Computed values

gaseous PhEt, name: ethylbenzene / ωB97X-D3(BJ) / Hirshfeld fragment charge q(CH3) 0.01 e / Hirshfeld fragment charge q(CH2) 0.02 e / charge from Hirshfeld population analysis on the C atom with no H attached -0.01 e / q_Hirshfeld per CH group -0.01 e
gaseous n-C3F7OCH3, name: heptafluoropropyl methyl ether / ωB97X-D3(BJ) / Hirshfeld fragment charge q(CH3) 0.17 e / stockholder (Hirshfeld) charge on O -0.16 e / lowest partial atomic charge (Hirshfeld) of any carbon not bound to hydrogen 0.13 e / most positive Hirshfeld partial charge on any carbon atom not bound to hydrogen 0.22 e / least positive Hirshfeld charge at a single F center -0.09 e / Hirshfeld charge of the most positive fluorine atom -0.08 e
gaseous MeSO3H⁺, doublet, cation of: methanesulfonic acid / ωB97X-D3(BJ) / Hirshfeld fragment charge q(CH3) 0.32 e / stockholder (Hirshfeld) charge on S 0.63 e / Hirshfeld fragment charge q(OH) 0.19 e / Hirshfeld charge on each O atom that bears no H -0.07 e / Hirshfeld spin density on the CH3 group 0.00 / Hirshfeld atomic spin population of sulfur 0.01
gaseous 4-MeOC6H4NH2, name: 4-methoxyaniline / ωB97X-D3(BJ) / Hirshfeld fragment charge q(CH3) 0.12 e
gaseous EtSH⁺, doublet, cation of: ethanethiol / ωB97X-D3(BJ) / Hirshfeld fragment charge q(CH3) 0.15 e / Hirshfeld fragment charge q(CH2) 0.19 e / Hirshfeld fragment charge q(SH) 0.66 e / Hirshfeld spin density on the CH3 group 0.01 / Hirshfeld spin density on the CH2 group 0.13 / Hirshfeld spin density on the SH group 0.86
gaseous MeCpH, name: 1-methylcyclopentadiene / ωB97X-D3(BJ) / Hirshfeld fragment charge q(CH3) 0.03 e / charge from Hirshfeld population analysis on the C atom with no H attached -0.02 e / algebraically smallest Hirshfeld charge of an individual CH moiety -0.03 e / most positive Hirshfeld charge on a single CH group -0.02 e / Hirshfeld fragment charge q(CH2) 0.05 e
gaseous toluene / ωB97X-D3(BJ) / Hirshfeld fragment charge q(CH3) 0.04 e / charge from Hirshfeld population analysis on the C atom with no H attached -0.01 e / q_Hirshfeld per CH group -0.01 e
gaseous CF3CF2CH3, name: 1,1,1,2,2-pentafluoropropane / ωB97X-D3(BJ) / Hirshfeld fragment charge q(CH3) 0.07 e / lowest partial atomic charge (Hirshfeld) of any carbon not bound to hydrogen 0.10 e / most positive Hirshfeld partial charge on any carbon atom not bound to hydrogen 0.19 e / least positive Hirshfeld charge at a single F center -0.08 e / Hirshfeld charge of the most positive fluorine atom -0.07 e